Calculated properties

At the r2SCAN level, Hg2U(10-10) (#191) (film thickness 4.4 Å) shows a WF of 4.1 eV.